{"compound": "triclinic NaCuZr2F11", "space_group": "P-1, triclinic", "method": "AK13", "largest spin moment on one atom [μB]": 0.797}
{"compound": "monoclinic Sr2CuP2O8 (001)", "space_group": "C2/m, monoclinic", "system": "thickness t = 6.3 Å", "method": "PBEsol", "remark": "not the ground state", "largest spin moment on one atom [μB]": 0.613}
{"compound": "rhombohedral Ti2Cr2CN3", "space_group": "R-3m, rhombohedral", "method": "HISS", "largest spin moment on one atom [μB]": 2.643}
{"compound": "cubic MgV4S8 (001)", "space_group": "F-43m, cubic", "system": "thickness t = 14.6 Å", "method": "HISS", "remark": "doubtful: the cells may be in different spin or electronic states, so their differences needn't come from the stated change", "largest spin moment on one atom [μB]": 1.715}